crystal  case  theory  remark  result
cleavage of the Si–H bond in SiH(SiH3)2-H (Si cluster model) by aqueous HF2⁻  1 further explicit water, etchant at 1 mol/L, associative path  ωB97M-V/SMD//B3LYP-D4  this method missed its lab check; with so few waters the separated reactants lie too high, so the etchant seems too reactive  ΔE_el(separated reactants → intermediate adduct) 5.0 kJ/mol
the aqueous cleavage of the Si-Br bond of Si(SiH3)3-Br (a cluster model of silicon after a halogen's etch) by F⁻  4 further explicit waters, etchant at 1 mol/L, associative path  ωB97M-V/SMD//B3LYP-D4  this method missed its lab check  ΔE_el(separated reactants → intermediate adduct) -108.0 kJ/mol; product complex (PC) electronic energy relative to infinitely separated reactants -108.5 kJ/mol